iron (Fe), (001) film, about 7 Å thick, with Co for the outermost Fe by PBE => mean distance to the nearest neighbour 2.409 Å, height between the outermost atoms 5.531 Å, distance from a replaced site to the nearest atom of the rest of the film 2.388 Å
TaPt3 (space group Pmmn), (100) surface, 4.6 Å film by r2SCAN => mean distance to the nearest neighbour 2.613 Å, distance between the film's outermost nuclei 2.592 Å, shortest distance between two atoms 2.605 Å
NiTi₂, (111) film, about 10 Å thick, with Mo for the outermost Ti by WC => work function 4.58 eV
orthorhombic Hf₂CSi (space group Pmn2₁, no. 31), (100) face, 8.0 Å film by r²SCAN+rVV10+SOC => density of states within about 0.2 eV of the Fermi level 0.489 states/eV per atom
15R-silicon carbide by PBE => lattice constant a 3.094 Å, lattice constant c 37.97 Å [lab value: a = 3.08, c = 37.801 Å (15R)]
tetragonal ordered MgSn₀.₅Si₀.₅N₂ (space group I4̄, no. 82), neutral vacancy on the magnesium sublattice (VMg) (site 1 of 2), 32-atom cell, from the pure elements by PBE (remark: doubtful: it includes the strain energy of another functional's geometry) => defect formation energy 6.38 eV
MgFeF4 (space group Cmmm), (100) surface, 13.3 Å film by r2SCAN => surface energy 0.70 J/m²
tetragonal magnesium acetylide (MgC₂) (space group I4/mmm, no. 139), (001) face, 11.3 Å film by PBEsol => electron affinity 4.33 eV
AgI (space group F-43m) by RPBE => shear modulus (Hill average) 4.62 GPa, Young's modulus (Hill average) 12.86 GPa, elastic constant C11 23.03 GPa, elastic constant C12 18.11 GPa, elastic constant C44 7.04 GPa [lab value: AgI (β, P63mc): shear modulus 4.4 GPa, Young's modulus 12 GPa]
trigonal Cu₂Al₃ (space group P3̄m1, no. 164), (101̄0) face, 7.2 Å film by PBE => density of states within about 0.2 eV of the Fermi level 0.405 states/eV per atom
monoclinic ordered W₀.₅Mo₀.₅Se₀.₅Te₁.₅ (space group Cm, no. 8), neutral selenium-on-tungsten antisite defect (SeW) (next to 3 Se and 3 Te), 24-atom cell by rev-vdW-DF2 => mean outward shift of the defect site's first shell of neighbours 0.211 Å, largest shift of a host atom 0.586 Å
CuPt-ordered GaP₀.₅As₀.₅, (112̄0) face, 6.0 Å film by revPBE => surface energy 0.58 J/m²
Sb₃GaSe₄Te₂, chlorine replacing selenium (ClSe) (site 1 of 4) in a sheet, 1 in 8 by PBE (remark: doubtful: the run may have ended in a false, metastable or unconverged electronic or spin state) => work function 4.28 eV
monoclinic BiSb₃Se₂Te₄ (space group Cm, no. 8), sheet, 2 layers by HSE06 (remark: doubtful) => ionization potential 4.91 eV
Ge3Si7 (space group Imm2) by PBEsol => shear modulus (Hill average) 58.21 GPa, Young's modulus (Hill average) 142.6 GPa
orthorhombic Fe₂CoNi (space group Pmm2, no. 25), aluminum replacing nickel (AlNi) (next to 3 Co, 8 Fe and 1 Ni), 1 in 6 by PBEsol (remark: doubtful) => substitution energy -0.84 eV